DFT results

Task: estimate the Boltzmann equation in PET-MAD, on a structure that the potential relaxed and DFT didn't result for ScBr₃ (scandium(III) bromide) (R3̄c, No. 167) (temperature: 300).
Answer: share of the lattice thermal conductivity that is tunnelling between modes at 300 K by the Boltzmann equation in a learned potential 7.72 %, share of the heat-carrying phonons' scattering that is by four-phonon collisions at 300 K by the Boltzmann equation in a learned potential 11.1 %, free path beyond which half of the heat is carried at 300 K by the Boltzmann equation in a learned potential 12.1 nm, lattice thermal conductivity along a at 300 K by the Boltzmann equation in a learned potential 2.05 W/(m K), lattice thermal conductivity along b at 300 K by the Boltzmann equation in a learned potential 2.05 W/(m K) and lattice thermal conductivity along c at 300 K by the Boltzmann equation in a learned potential 3.05 W/(m K)

Q: What does G0W0 from r2SCAN give for 2H-tungsten(IV) selenide (P6₃/mmc, No. 194) (start: r²SCAN, carriers: electrons)?
A: The electron mass by G0W0, in the lightest direction is 0.52 mₑ, the electron mass by G0W0, in the heaviest direction is 0.53 mₑ, the assured density-of-states mass of the electrons by G0W0 is 1.68 mₑ, the complexity factor of the electrons by G0W0 is 5.7 and the assured complexity factor of the electrons by G0W0 is 5.7.